First-principles data

K2BaMo2O8 (R-3m)
functional: HSE
calculated largest gap near E_F: 5.952 eV
calculated highest occupied to lowest unoccupied eigenvalue gap: 5.952 eV

IrSbTe (P213)
functional: v2-sregTM
calculated largest gap near E_F: 0.734 eV
calculated highest occupied to lowest unoccupied eigenvalue gap: 0.734 eV